DFT results

DFT (r2SCAN) gives a (010) slab of ZnCdS2 (Cm, monoclinic) (3.9 Å film) a surface energy of 0.40 J/m2.
PET-MAD-S 1.6 (machine-learned potential) predicts that a (10-10) slab of In2La3Ge (P-3m1, trigonal) (4.7 Å film) has a surface energy of 0.93 J/m2.